Relaxed structures from a DFT study of O on P's site next to Si on Ga's site in GaP (F-43m)

They can include metastable forms, forms that only their symmetry keeps from distorting, and reference structures, such as a clean host or a free molecule. Many lattices were held, and may come from another functional. Learned potentials proposed many of the starting structures, and made any amorphous part.

A supercell with the defect (107 Ga, 1 O, 107 P and 1 Si atoms), relaxed in r2SCAN:
216
Lattice="0 0 16.3558 0 16.3559 0 -16.3559 0 0" pbc="T T T"
Ga -5.431 0.006 0.005
Ga -0.013 0.018 0.007
Ga -13.643 2.728 0.002
Ga -5.457 5.453 0.016
Ga -5.445 10.9 0.004
Ga -2.717 13.611 0.015
Ga -2.712 2.839 0.116
Ga -0.056 5.46 0.083
Ga -2.706 8.133 0.074
Ga -16.336 10.827 0.077
P -12.242 4.081 1.34
P -12.233 9.557 1.347
P -6.862 9.567 1.337
P -15.023 1.393 1.373
P -9.535 1.35 1.36
P -4.084 1.384 1.379
P -6.829 4.085 1.363
P -9.538 6.814 1.353
P -4.129 6.823 1.4
P -14.936 6.853 1.365
P -4.049 12.217 1.379
P -14.993 12.271 1.365
P -9.547 12.292 1.355
P -12.289 15.006 1.362
P -6.787 14.983 1.366
P -1.366 14.995 1.369
P -1.459 4.293 1.577
P -1.242 9.353 1.551
Ga -13.656 0.016 2.726
Ga -2.725 0.011 2.734
Ga -10.896 2.716 2.723
Ga -5.467 2.73 2.732
Ga -0.044 2.785 2.717
Ga -13.572 5.444 2.715
Ga -8.182 5.452 2.729
Ga -10.884 8.185 2.719
Ga -5.515 8.212 2.692
Ga -13.59 10.932 2.689
Ga -8.193 10.925 2.722
Ga -10.914 13.646 2.72
Ga -5.425 13.606 2.729
Ga -0.009 13.627 2.732
Ga -8.168 16.343 2.727
Ga -2.706 10.83 2.771
Si -16.138 8.033 2.87
Ga -2.833 5.827 3.139
O -0.338 6.957 3.947
P -12.269 1.359 4.084
P -6.822 1.355 4.096
P -1.369 1.388 4.09
P -14.945 4.084 4.051
P -9.542 4.079 4.089
P -4.151 4.098 4.114
P -12.234 6.816 4.088
P -6.829 6.811 4.092
P -14.936 9.538 4.05
P -4.129 9.504 4.081
P -9.538 9.551 4.09
P -1.36 12.245 4.09
P -12.263 12.274 4.092
P -6.813 12.264 4.087
P -15.007 14.995 4.089
P -9.543 14.991 4.09
P -4.08 14.99 4.09
Ga -2.832 7.765 5.078
Ga -16.199 5.612 5.292
Ga -0.014 0.011 5.445
Ga -2.733 2.773 5.436
Ga -0.055 10.821 5.444
Ga -13.659 13.613 5.448
Ga -2.725 13.618 5.449
Ga -5.438 0.008 5.453
Ga -13.618 2.725 5.453
Ga -8.202 2.699 5.459
Ga -10.889 5.444 5.46
Ga -5.525 5.406 5.498
Ga -13.572 8.188 5.46
Ga -8.182 8.175 5.452
Ga -10.887 10.92 5.453
Ga -5.457 10.888 5.451
Ga -8.166 13.637 5.451
Ga -10.921 16.339 5.453
P -1.459 9.327 6.611
P -1.331 4.238 6.666
P -9.562 1.339 6.824
P -15.005 1.38 6.802
P -4.072 1.383 6.812
P -12.259 4.085 6.819
P -9.542 6.815 6.825
P -4.151 6.789 6.806
P -14.945 6.853 6.82
P -6.829 9.541 6.819
P -12.242 9.564 6.823
P -15.025 12.216 6.787
P -4.083 12.243 6.803
P -9.533 12.282 6.82
P -12.297 14.981 6.814
P -6.797 14.993 6.818
P -1.365 14.99 6.809
P -6.874 4.053 6.85
Ga -0.016 2.809 8.095
Ga -2.733 5.468 8.131
Ga -0.044 8.187 8.119
Ga -2.712 10.788 8.065
Ga -13.653 0.003 8.175
Ga -2.722 0.008 8.172
Ga -10.91 2.715 8.189
Ga -5.453 2.721 8.183
Ga -8.202 5.445 8.205
Ga -13.618 5.451 8.179
Ga -10.896 8.181 8.188
Ga -5.467 8.172 8.173
Ga -13.643 10.902 8.176
Ga -8.178 10.909 8.183
Ga -10.915 13.633 8.178
Ga -5.435 13.618 8.177
Ga -0.014 13.602 8.161
Ga -8.173 16.348 8.181
P -12.286 1.358 9.546
P -6.812 1.355 9.549
P -1.353 1.407 9.497
P -15.005 4.102 9.524
P -4.072 4.092 9.52
P -12.269 6.82 9.545
P -6.822 6.808 9.549
P -1.369 6.814 9.516
P -15.023 9.531 9.51
P -4.084 9.525 9.52
P -1.386 12.207 9.483
P -12.28 12.268 9.539
P -6.804 12.266 9.546
P -15.015 14.984 9.529
P -9.545 14.99 9.542
P -4.076 14.991 9.54
P -9.561 4.08 9.565
P -9.535 9.544 9.554
Ga -10.909 0.001 10.903
Ga -0.011 0.015 10.889
Ga -13.653 2.729 10.9
Ga -8.173 2.723 10.912
Ga -2.722 2.731 10.896
Ga -10.921 5.451 10.92
Ga -5.438 5.451 10.896
Ga -0.014 5.459 10.893
Ga -13.656 8.178 10.887
Ga -8.168 8.177 10.917
Ga -2.725 8.17 10.892
Ga -10.911 10.907 10.903
Ga -5.431 10.899 10.898
Ga -0.013 10.897 10.886
Ga -13.643 13.635 10.9
Ga -8.175 13.629 10.903
Ga -2.717 13.603 10.884
Ga -5.443 16.35 10.91
P -15.015 1.375 12.276
P -9.545 1.362 12.269
P -4.077 1.364 12.269
P -12.297 4.09 12.279
P -6.797 4.086 12.266
P -1.365 4.095 12.27
P -15.007 6.814 12.265
P -9.543 6.814 12.269
P -4.08 6.814 12.27
P -12.289 9.542 12.254
P -6.787 9.538 12.276
P -1.366 9.535 12.265
P -15.011 12.267 12.256
P -9.541 12.267 12.265
P -4.072 12.257 12.275
P -12.276 14.995 12.265
P -6.811 14.99 12.27
P -1.367 14.989 12.271
Ga -13.643 0.004 13.625
Ga -8.175 0.001 13.63
Ga -10.915 2.726 13.626
Ga -5.435 2.727 13.641
Ga -13.659 5.455 13.647
Ga -8.166 5.453 13.623
Ga -2.725 5.454 13.641
Ga -10.914 8.184 13.614
Ga -0.009 8.172 13.633
Ga -13.641 10.915 13.619
Ga -8.164 10.907 13.621
Ga -2.717 10.889 13.649
Ga -10.904 13.635 13.625
Ga -5.439 13.631 13.629
Ga -0.008 13.611 13.649
Ga -2.717 0.02 13.656
Ga -0.014 2.743 13.658
Ga -5.425 8.175 13.654
P -12.28 1.365 14.992
P -6.804 1.358 14.994
P -15.025 4.117 15.044
P -9.533 4.084 14.978
P -4.083 4.101 15.016
P -12.263 6.812 14.985
P -6.813 6.817 14.995
P -1.361 6.814 15.015
P -14.993 9.539 14.989
P -9.547 9.549 14.968
P -4.049 9.525 15.042
P -1.346 12.213 15.047
P -12.276 12.276 14.983
P -6.801 12.268 14.992
P -15.011 15.004 14.993
P -9.541 14.995 14.993
P -4.072 14.985 15.003
P -1.386 1.421 15.053
Ga -10.887 5.451 16.34
Ga -13.59 8.215 16.328
Ga -8.193 8.182 16.334
Ga -10.888 10.925 16.335
Ga -13.641 13.64 16.345
Ga -10.911 0 16.353
Ga -8.178 2.72 16.351
Ga -8.164 13.639 16.352
